DFT-r2SCAN run on a-InGaZnO4 (cooling rate 3 K/ps), Ga atom (bonded to 4 O; 2.83 Å from the defect) at interstitial H (charge -1; as H on metal; nearest metals In at 1.8 Å, Ga at 2.1 Å, Ga at 2.6 Å, Ga at 2.8 Å and Ga at 2.8 Å) (remark: such values missed their lab check; a learned potential made the glass; usually not the lowest form at this charge; includes a lasting rearrangement of the glass; the sign means little, as η is near 1) finished: ⁷¹Ga quadrupole coupling constant (C_Q) = -10.1 MHz, asymmetry η_Q of the quadrupole coupling tensor = 0.91
HSE06 on r²SCAN geometries run on amorphous In-Ga-Zn oxide (In:Ga:Zn = 2:2:1), Ga atom (bonded to 4 O at 1.82 to 1.94 Å), defect-free, quenched sample 1 (remark: such values missed their lab check; a learned potential made the glass) finished: ⁷¹Ga quadrupole coupling constant (C_Q) = 21.2 MHz
LAK on r²SCAN geometries run on amorphous Ga-Zn mixed oxide with a molar Ga-to-Zn ratio of 1:2, Ga atom (bonded to 4 O; 2.88 Å from the defect) at interstitial H (charge -1; as a hydroxyl; nearest metals Zn at 2.3 Å, Zn at 2.4 Å, Ga at 2.6 Å, Ga at 2.6 Å and Ga at 2.9 Å) (remark: such values missed their lab check; a learned potential made the glass; metals trap two of the electrons, and in HSE06 such forms are almost never as stable as charge +1) finished: ⁷¹Ga quadrupole coupling constant (C_Q) = -24.5 MHz
HSE06 on r²SCAN geometries run on amorphous In-Ga mixed oxide with a molar In-to-Ga ratio of 3:1, Ga atom (bonded to 4 O; 3.99 Å from the defect) at interstitial H (charge -1; as H on metal; nearest metals In at 1.8 Å, In at 2.1 Å, In at 3.1 Å, In at 3.5 Å and In at 3.7 Å) (remark: such values missed their lab check; a learned potential made the glass; usually not the lowest form at this charge) finished: ⁷¹Ga quadrupole coupling constant (C_Q) = 18.2 MHz
LAK on r²SCAN geometries run on amorphous Ga-Zn mixed oxide with a molar Ga-to-Zn ratio of 5:1, Ga atom (bonded to 5 O; to 4 O without the defect; 3.61 Å from the defect) at an O vacancy (charge +2; the missing O was bonded to 4 Ga; nearest metals Ga at 1.9 Å, Ga at 2.1 Å, Ga at 2.2 Å, Ga at 2.4 Å and Ga at 3.6 Å) (remark: such values missed their lab check; a learned potential made the glass; the sign means little, as η is near 1) finished: ⁷¹Ga quadrupole coupling constant (C_Q) = -15.4 MHz
LAK on r²SCAN geometries run on amorphous In-Ga mixed oxide with a molar In-to-Ga ratio of 1:2, Ga atom (bonded to 6 O; 3.54 Å from the defect) at interstitial H (charge +1; as a hydroxyl; nearest metals Ga at 2.5 Å, Ga at 2.5 Å, Ga at 2.7 Å, Ga at 3.3 Å and Ga at 3.5 Å) (remark: such values missed their lab check; a learned potential made the glass) finished: ⁷¹Ga quadrupole coupling constant (C_Q) = -17.4 MHz
LAK on r²SCAN geometries run on amorphous InGaZnO_x (In/Ga/Zn molar ratio 2/1/1), Ga atom (bonded to 4 O at 1.78 to 1.91 Å), defect-free, melt-quenched sample 7 (remark: such values missed their lab check; a learned potential made the glass; the sign means little, as η is near 1) finished: ⁷¹Ga quadrupole coupling constant (C_Q) = -17.5 MHz
DFT-r2SCAN run on amorphous In-Ga-Zn oxide (In:Ga:Zn = 1:3:6), Ga atom (bonded to 5 O at 1.80 to 2.34 Å), defect-free, quenched sample 1 (remark: such values missed their lab check; a learned potential made the glass) finished: ⁷¹Ga quadrupole coupling constant (C_Q) = 23.4 MHz, asymmetry η_Q of the quadrupole coupling tensor = 0.17
HSE06 on r²SCAN geometries run on amorphous-phase Ga2O3, Ga atom (with a share of the trapped electrons; neighbours O at 1.88, 1.88 and 1.94 Å; nearest metal Ga at 2.46 Å; 1.31 Å from the defect) at an O vacancy holding one H (charge -1; as H on metal; the missing O was bonded to 3 Ga; nearest metals Ga at 1.3 Å, Ga at 1.8 Å, Ga at 2.5 Å, Ga at 3.0 Å and Ga at 3.1 Å) (remark: such values missed their lab check; a learned potential made the glass; metals trap two of the electrons, and in HSE06 such forms are almost never as stable as charge +1) finished: ⁷¹Ga quadrupole coupling constant (C_Q) = -17.9 MHz, asymmetry η_Q of the quadrupole coupling tensor = 0.87
LAK on r²SCAN geometries run on amorphous InGaZnO_x (In/Ga/Zn molar ratio 1/3/2), Ga atom (neighbours O at 1.81, 1.82 and 1.87 Å; H at 1.65 Å; nearest metal Ga at 2.81 Å; 1.65 Å from the defect) at an O vacancy holding one H (charge +1; as H on metal; the missing O was bonded to 3 Ga; nearest metals Ga at 1.7 Å, Ga at 2.0 Å, Ga at 2.2 Å, Ga at 3.5 Å and Ga at 3.5 Å) (remark: such values missed their lab check; a learned potential made the glass) finished: ⁷¹Ga quadrupole coupling constant (C_Q) = 20.3 MHz, asymmetry η_Q of the quadrupole coupling tensor = 0.41
LAK on r²SCAN geometries run on amorphous InGaZnO_x (In/Ga/Zn molar ratio 1/4/1), Ga atom (neighbours O at 1.83, 1.96, 1.98 and 2.05 Å; H at 1.67 Å; nearest metal Zn at 2.99 Å; 1.67 Å from the defect) at an O vacancy holding one H (charge -1; as H on metal; the missing O was bonded to 3 Ga; nearest metals Ga at 1.8 Å, Ga at 2.0 Å, Ga at 2.3 Å, In at 2.8 Å and Ga at 2.9 Å) (remark: such values missed their lab check; a learned potential made the glass; metals trap two of the electrons, and in HSE06 such forms are almost never as stable as charge +1; includes a lasting rearrangement of the glass) finished: ⁷¹Ga quadrupole coupling constant (C_Q) = -13.1 MHz, asymmetry η_Q of the quadrupole coupling tensor = 0.28
LAK on r²SCAN geometries run on amorphous Ga-Zn mixed oxide with a molar Ga-to-Zn ratio of 1:1, Ga atom (bonded to 5 O at 1.84 to 2.14 Å), defect-free, melt-quenched sample 2 (remark: such values missed their lab check; a learned potential made the glass) finished: ⁷¹Ga quadrupole coupling constant (C_Q) = -13.5 MHz
LAK on r²SCAN geometries run on amorphous InGaZnO_x (In/Ga/Zn molar ratio 3/1/2), Ga atom (bonded to 4 O; 3.05 Å from the defect) at interstitial H (charge -1; as H on metal; nearest metals In at 1.7 Å, Ga at 1.9 Å, Zn at 2.9 Å, Ga at 3.0 Å and Ga at 3.2 Å) (remark: such values missed their lab check; a learned potential made the glass; usually not the lowest form at this charge) finished: ⁷¹Ga quadrupole coupling constant (C_Q) = 13.4 MHz